DFT results

We ran r2SCAN on ilmenite SnZnO<sub>3</sub> and found that its formation energy is -1.72 eV/atom.
In the lab, ZnS (β, F-43m) shows a formation enthalpy of -203 kJ/mol. When rock-salt ZnS is calculated with r2SCAN, the formation energy is -0.67 eV/atom.